Calculated properties

* intermetallic Ag2AuSn (Pm, monoclinic): PBE mean distance from the Au site to its 12 nearest neighbours 3.020 Å